[HSE06] Pt5In [P-62m], (0001) in-plane biaxial strain of -1.6%: volume per atom = 16 Å3/atom
[PBEsol+DMFT] MoSnO2 [C2/m]: largest long-lived d-shell local moment in the paramagnetic state = 2.135 μB, maximum equal-time d-shell moment = 2.499 μB
[r2SCAN] Mg4P6Sb12S [I-43m]: crystal density = 3.947 g/cm³, ⟨dNN⟩ = 2.521 Å, a-axis length = 11.43 Å, ⟨d⟩ from the Sb site to its 2 NNs = 2.536 Å
[SevenNet-0 (machine-learned potential)] Hf2SiN [P63/mmc]: volume per atom = 15 Å3/atom
[TM] RhAl3 [Pm-3n]: near-Fermi-level density of states (DOS, window half-width ≈ 0.2 eV) = 0.171 states/eV per atom
[GAM] Ti2V2Au [I4/mmm]: near-Fermi-level density of states (DOS, window half-width ≈ 0.2 eV) = 1.145 states/eV per atom
[HSE06] Sc4HfRu [P4/mmm]: computed bandgap = 0.0 eV
[PBEsol] Cs2TeI6 [Fm-3m]: softest optical mode frequency at q = 0 (negative if unstable) = 11.98 1/cm, ε∞ (isotropic average) = 5.941, long-wavelength index of refraction (isotropic average) = 2.438, linear birefringence (e-ray index minus o-ray index) = 0.000
[PBEsol] Mg3ZnO4 [Pm-3m], at 15 gigapascals: softest optical mode frequency at q = 0 (negative if unstable) = 194.2 1/cm, lattice thermal conductivity at 300 K, averaged over x, y and z = 44.46 W m⁻¹ K⁻¹, isotopically pure lattice thermal conductivity κ_pure at 300 K, averaged over x, y and z = 47.76 W m⁻¹ K⁻¹
[PBEsol+D3(BJ)] CsRbS [R-3m] (remark: doubtful): hole conductivity effective mass (directional harmonic mean) = 2.203 m₀
[LDA+U] Pb3Zn2Se2Te3 [R3m] (remark: doubtful: the gap is so narrow that the bands may be inverted): average electron effective mass = 0.43 m₀
[r2SCAN] ScRhNiIn [Imm2]: crystal density = 8.420 g/cm³, ⟨dNN⟩ = 2.741 Å, average bond length from Sc to its 8 closest atoms = 2.741 Å
[rMS-RPBEl] AuCd [Pnma]: near-Fermi-level density of states (DOS, window half-width ≈ 0.2 eV) = 0.277 states/eV per atom
[PBEsol] NbRuIr [P63/mmc]: incompressibility = 289 GPa
[r2SCAN] MoAs2 [P63/mmc]: crystal density = 7.126 g/cm³, ⟨dNN⟩ = 2.445 Å, a-axis length = 3.491 Å, length of lattice vector c = 10.85 Å, ⟨d⟩ from the Mo site to its 6 NNs = 2.518 Å
[PBEsol+DMFT] magnesium titanate [C2/m]: largest long-lived d-shell local moment in the paramagnetic state = 0.021 μB, maximum equal-time d-shell moment = 1.206 μB
[SevenNet-l3i5 (machine-learned potential)] AgLuZn [P-62m] (remark: doubtful: it relaxed to a cell whose proportions differ from the given one's by over 8%): single-crystal elastic constant C44 = 26.97 GPa, Poisson's ratio from the Hill-averaged bulk and shear moduli = 0.380, speed of sound (longitudinal, polycrystalline) = 3.289 km/s, transverse sound velocity vt of the polycrystalline aggregate = 1.446 km/s, elastic Debye temperature θD = 178.7 K
[LDA] Pb5Se3Te2 [Immm], at 4 gigapascals: computed bandgap = 0.0 eV
[r2SCAN] Ba2CuO2F [R-3m], (0001) in-plane biaxial strain of -1%: a-axis length = 4.182 Å, length of lattice vector c = 25.47 Å, crystal density = 5.027 g/cm³, ⟨dNN⟩ = 2.230 Å, shortest Cu–neighbor distance in the first coordination shell = 1.790 Å, maximum first-shell Cu–neighbour separation r_max = 1.790 Å
[PBEsol] Lu2GaAl2N5 [I-4m2]: computed lowest direct bandgap = 1.777 eV
[HSE06] Ta3Ir2NiZnAl2 [Amm2]: computed bandgap = 0.0 eV
[LDA] CsK2AsO4 [I-42m]: ΔEf = -1.8 eV/atom
[r²SCAN+D3(BJ)] SrN3Br [P21/m]: volume per atom = 18 Å3/atom
[MS0] Cu7Al [P-6m2] (remark: doubtful: it includes the strain energy of another functional's geometry): ΔEf = -0.1 eV/atom